First-principles data

When Fe2MoAl in Fm-3m, #225 (double counting: fixed, kelvin: 600) is calculated with r2SCAN+DMFT at 600 K with a fixed double counting, paramagnetic, the DMFT-calculated electronic gap of the paramagnet is 0.0 eV.

We ran r2SCAN+DMFT at 600 K, paramagnetic on Sr2NbO4 in I4/mmm, #139 (double counting: following, kelvin: 600) and found that its DMFT-calculated electronic gap of the paramagnet is 0.0 eV.